Simulation summary

| Compound | Symmetry | System | Method | Remark | Result |
|---|---|---|---|---|---|
| KHF | C2/m | - | PBEsol | doubtful | c 7.612 Å |
| orthorhombic HKSn | No. 40 | -3% biaxial strain in the (001) plane | HSE06 | doubtful: the cells may differ in a second way, such as a distortion that only some of them made, so their differences needn't come from the stated change | c 5.769 Å; density 3.171 g/cc; average nearest-neighbour interatomic distance 2.087 Å; shortest Sn–neighbor distance in the first coordination shell 1.806 Å; d_max from Sn to its first coordination shell 1.806 Å; out-of-plane strain normal to (001) 4.642 % |